{"compound": "gold rhodium sulfide (AuRhS₂)", "space_group": "R3̄m, no. 166", "system": "elements: metals", "method": "r2SCAN+rVV10", "energy cost of the most favourable interchange of two atoms of different species [eV]": 4.08}
{"compound": "Fe-Ir compound FeIr", "space_group": "Pm3̄m, no. 221", "method": "DFT-r2SCAN", "energy cost of the most favourable interchange of two atoms of different species [eV]": 1.98}